Calculated properties

With r2SCAN+rVV10, we obtain for CF4 on clean monoclinic HfO2(001) (coverage 0.95 per nm², intact) (remark: the surface is metastable, as it has a lower form) a shortest interfacial F-Hf bond, adsorbate F to substrate Hf of 2.52 angstrom and a maximum change in C–F bond length upon adsorption of 0.051 angstrom.